compound; space group; system; method; remark; result
C1 N2 Ti3; Immm, No. 71; -; DFT (PBE); -; DOS within ~0.2 eV of EF 0.353 states/eV per atom
(110)-oriented Al2 Co1 Ru1 surface; P4/mmm, No. 123; thickness t = 8.2 Å; DFT (PBE); -; DOS within ~0.2 eV of EF 0.876 states/eV per atom
(010)-oriented Ni3 Pd2 Pt1 Si3 surface; Amm2, No. 38; thickness t = 10.6 Å; DFT (PBE); -; DOS within ~0.2 eV of EF 0.355 states/eV per atom
(11-20)-oriented Al1 Ru1 W1 surface; P3m1, No. 156; thickness t = 7.1 Å; r2SCAN meta-GGA; -; DOS within ~0.2 eV of EF 0.765 states/eV per atom
(110)-oriented Heusler MnNi2Sn surface; -; thickness t = 8.4 Å; DFT (PBEsol); -; "DOS within ~0.2 eV of EF 0.643 states/eV per atom; spin polarization ratio near the Fermi energy -28.50 %; max. atomic spin moment ms 3.697 μB"
rhodium silicide (RhSi); -; (010) thin film, thickness: approx. 9 Å; r2SCAN meta-GGA; -; DOS within ~0.2 eV of EF 0.281 states/eV per atom
(100)-oriented Ag3 Li1 surface; I4/mmm, No. 139; thickness t = 6.0 Å; DFT (PBEsol); doubtful; DOS within ~0.2 eV of EF 0.375 states/eV per atom
MoTi; Pm-3m; (110) surface, 11.1 Å film; DFT (PBEsol); -; DOS within ~0.2 eV of EF 1.358 states/eV per atom
Ir3 Sc1; -; (111) thin film, thickness: approx. 9 Å; DFT (PBE); -; DOS within ~0.2 eV of EF 1.005 states/eV per atom
rhombohedral Sb; R-3m; -; DFT (PBEsol); doubtful; DOS within ~0.2 eV of EF 0.066 states/eV per atom
(11-20)-oriented Co1 Cu1 surface; P-6m2, No. 187; thickness t = 5.0 Å; optB86b-vdW; -; "DOS within ~0.2 eV of EF 1.218 states/eV per atom; spin polarization ratio near the Fermi energy -64.21 %; max. atomic spin moment ms 1.841 μB"
awaruite (Ni3Fe); -; (111) slab, thickness t = 4.1 Å; DFT-LDA; -; "DOS within ~0.2 eV of EF 1.261 states/eV per atom; max. atomic spin moment ms 2.808 μB"
Li1 Zn1; -; (111) thin film, t ≈ 11 Å, outermost Li atoms replaced with Au; DFT-LDA; -; DOS within ~0.2 eV of EF 0.309 states/eV per atom
MnFeCo; Fmm2; -; DFT (PBEsol); doubtful; "DOS within ~0.2 eV of EF 1.584 states/eV per atom; Fermi-surface average of vF 2.345 10⁵ m/s; spin polarization ratio near the Fermi energy 7.76 %"
Ga3SbS4; I4/mmm; (100) surface, 5.5 Å film; DFT (PBE); doubtful; DOS within ~0.2 eV of EF 0.363 states/eV per atom
(101)-oriented Bi2 Cu1 surface; I4/mcm, No. 140; thickness t = 4.4 Å; DFT (PBEsol); doubtful; DOS within ~0.2 eV of EF 0.287 states/eV per atom
LaSbTe; P4/nmm; (100) surface, 11.1 Å film; DFT (PBE); doubtful; DOS within ~0.2 eV of EF 0.510 states/eV per atom
(100)-oriented Ge1 Ni2 Si1 surface; Pmn2_1, No. 31; thickness t = 5.0 Å; DFT-LDA; -; DOS within ~0.2 eV of EF 0.497 states/eV per atom
iron (Fe); Fm-3m, No. 225; (001) slab, thickness t = 11.9 Å; DFT (PBE); doubtful; DOS within ~0.2 eV of EF 1.917 states/eV per atom
(010)-oriented Co1 Ni1 Si2 surface; Pmc2_1, No. 26; thickness t = 11.6 Å; r2SCAN meta-GGA; -; DOS within ~0.2 eV of EF 0.457 states/eV per atom
molybdenum mononitride (MoN); P6_3/mmc, No. 194; (11-20) slab, thickness t = 4.2 Å; DFT-LDA; -; DOS within ~0.2 eV of EF 0.470 states/eV per atom
(10-10)-oriented Mo1 N2 Ta1 surface; P-3m1, No. 164; thickness t = 7.5 Å; DFT (PBEsol); -; DOS within ~0.2 eV of EF 0.399 states/eV per atom
Ta2Co; I4/mcm; (101) surface, 9.5 Å film; DFT (PBEsol); -; DOS within ~0.2 eV of EF 1.046 states/eV per atom
(100)-oriented Cr1 N1 Nb1 surface; P4/nmm, No. 129; thickness t = 4.5 Å; vdW-DF-cx; doubtful; DOS within ~0.2 eV of EF 0.808 states/eV per atom
Ag1 Ti3; P6_3/mmc, No. 194; -; DFT-LDA; -; DOS within ~0.2 eV of EF 1.666 states/eV per atom
(001)-oriented rock-salt indium nitride surface; Fm-3m, No. 225; thickness t = 13.9 Å; DFT (PBE); doubtful; DOS within ~0.2 eV of EF 0.045 states/eV per atom
3R-tantalum disulfide; R3m, No. 160; -; DFT (PBE); -; "DOS within ~0.2 eV of EF 0.727 states/eV per atom; Fermi-surface average of vF 2.802 10⁵ m/s"
fluorite-type Al2Cu; Fm-3m; -; DFT-LDA; -; "DOS within ~0.2 eV of EF 0.282 states/eV per atom; Fermi-surface average of vF 11.41 10⁵ m/s"
(010)-oriented C1 Ge1 Si4 surface; Imm2, No. 44; thickness t = 3.7 Å; revPBE; -; DOS within ~0.2 eV of EF 0.372 states/eV per atom
Co1 Fe2; Fmmm, No. 69; -; WC; -; "DOS within ~0.2 eV of EF 0.713 states/eV per atom; Fermi-surface average of vF 3.745 10⁵ m/s; spin polarization ratio near the Fermi energy -33.09 %; max. atomic spin moment ms 2.537 μB"
(11-20)-oriented Ir1 Ru1 surface; R-3m, No. 166; thickness t = 4.1 Å; PW91; -; DOS within ~0.2 eV of EF 1.204 states/eV per atom
FePd; R-3m; (10-10) surface, 3.9 Å film; DFT (PBE); -; "DOS within ~0.2 eV of EF 0.885 states/eV per atom; spin polarization ratio near the Fermi energy -63.19 %; max. atomic spin moment ms 3.217 μB"